orthorhombic GaInSc<sub>6</sub>N<sub>8</sub> (space group Immm, orthorhombic); PET-OMat-S (machine-learned potential); E<sub>form</sub> -1.41 eV/atom
trigonal Ta<sub>2</sub>ZrC<sub>3</sub> (space group P-3m1, trigonal), (10-10) surface plane, 8.3 Å thick film; PBEsol; γ<sub>surf</sub> 3.95 J m⁻²
Nb2AsP (space group Imm2), (010) surface, 5.1 Å film; PBE; work function φ 4.40 eV
Mg2Zn (space group C2/m), (001) surface, 7.1 Å film; LDA; computed band-gap energy 0.00 eV
Ti2C (space group Fd-3m); PBEsol; E<sub>form</sub> -0.71 eV/atom
1T-SnSe2 (space group P-3m1), sheet, 4 layers; HSEsol; electron affinity (EA) 5.28 eV; vs lab value: SnSe2 (P-3m1): electron affinity 5.18 eV (n-type)
orthorhombic IrTiO<sub>4</sub> (space group Cmmm, orthorhombic), (0 1 0) surface plane, 13.0 Å thick film; PBE; mean distance to the closest neighbouring atom 1.954 angstrom; extent of the slab's atomic coordinates along the surface normal 12.40 angstrom; minimum interatomic distance 1.821 angstrom
ScNbInC (space group P63mc), (10-10) surface, 11.3 Å film; PBE; γ<sub>surf</sub> 2.05 J m⁻²
monoclinic SbVSe<sub>4</sub> (space group P2/m, monoclinic), freestanding sheet, 1-layer; PBE+D3(BJ); vertical distance between the top and bottom atoms 3.141 angstrom; lattice parameter a 3.556 angstrom
Sc4In2YGaN8 (space group Immm); PET-OMAD-S+D3(BJ) (machine-learned potential); E<sub>form</sub> -1.31 eV/atom
Li4AgCuBi2 (space group R3m), neutral Li-on-Ag antisite, 32-atom cell; PBE; electronic density of states near the Fermi level (within about 0.4 eV) 0.094 states/eV per atom
orthorhombic Al<sub>4</sub>Ti (space group Immm, orthorhombic), (0 0 1) surface plane, 21.1 Å thick film; LDA (remark: doubtful: it includes the strain energy of another functional's geometry); γ<sub>surf</sub> 1.54 J m⁻²
hexagonal TaScN<sub>2</sub> (space group P6<sub>3</sub>/mmc, hexagonal), neutral vacant nitrogen site, 32-atom host supercell, chemical potentials taken from the elemental phases; PBE; ΔE<sub>f</sub> 3.96 eV
B3 ZnO, (1 1 0) surface plane, 11.3 Å thick film; LDA; computed band-gap energy 1.06 eV; vs lab value: bulk ZnO (zinc blende, F-43m): band gap 3.27 eV
HfTiN2 (space group P4/mmm), (110) surface, 6.6 Å film; r²SCAN; mean distance to the closest neighbouring atom 2.132 angstrom; extent of the slab's atomic coordinates along the surface normal 4.539 angstrom; minimum interatomic distance 2.007 angstrom
monoclinic Ge<sub>2</sub>Sc<sub>2</sub>Se<sub>2</sub>Te<sub>3</sub> (space group Cm, monoclinic), (0 1 0) surface plane, 5.7 Å thick film; HSE06; computed band-gap energy 1.88 eV
orthorhombic Sn<sub>2</sub>Ag<sub>2</sub>CuCo<sub>3</sub> (space group Pmm2, orthorhombic); PBEsol; calculated density 9.938 g/cc; mean distance to the closest neighbouring atom 2.658 angstrom; lattice parameter a 4.403 angstrom; lattice parameter b 5.419 angstrom; c lattice constant 4.856 angstrom; average bond length from Cu to its 12 closest atoms 2.730 angstrom
rhombohedral RuW (space group R-3m, rhombohedral), (11-20) surface plane, 8.3 Å thick film; r²SCAN+SOC; work function φ 4.27 eV
tetragonal Co<sub>2</sub>RuTa (space group P4/mmm, tetragonal); r²SCAN; electronic density of states near the Fermi level (within about 0.4 eV) 1.017 states/eV per atom
In2GaAl2Sb5 (space group Cm), neutral Sb vacancy (next to 1 Al and 3 Ga), 30-atom cell, from the pure elements; SevenNet-l3i5 (machine-learned potential); ΔE<sub>f</sub> 2.15 eV
tetragonal ZnSb<sub>2</sub>O<sub>4</sub> (space group P4<sub>2</sub>/mbc, tetragonal), aluminum-on-zinc substitution, substitution level 1/4; revPBE+D3(BJ); substitution energy -3.10 eV
trigonal ScYO<sub>3</sub> (space group P3m1, trigonal), (11-20) surface plane, 7.1 Å thick film; MACE-MPA-0 (machine-learned potential); γ<sub>surf</sub> 1.21 J m⁻²
trigonal ZnCdMgO<sub>3</sub> (space group P3m1, trigonal); PBEsol; lattice parameter a 3.340 angstrom; c lattice constant 16.45 angstrom
rhombohedral Ge<sub>3</sub>Si<sub>3</sub>N<sub>8</sub> (space group R3, rhombohedral), neutral vacant germanium site, 28-atom host supercell; TPSS; total magnetic moment per cell 4 Bohr magnetons; maximum spin magnetic moment on a single atom 0.530 Bohr magnetons